diamond cubic Si (Fd-3m), Pt on Si's site next to Sn on Si's site, net spin 0 μB at charge 0 and 1 μB at charge -1 / HSE06 + one-dimensional multiphonon theory (remark: the spin is unsure; from an extrapolated curve; such values missed their lab check badly, and real capture can be far faster) / direct multiphonon capture cross-section at 300 K (electron capture at charge 0): 4.4e-15 cm² / direct multiphonon capture cross-section at 150 K (electron capture at charge 0): 7e-15 cm² / direct multiphonon capture cross-section at 450 K (electron capture at charge 0): 3.2e-15 cm² / direct multiphonon capture coefficient at 300 K (electron capture at charge 0): 9.2e-08 cm³/s / activation energy of the capture cross-section near 300 K (electron capture at charge 0): -0.02 eV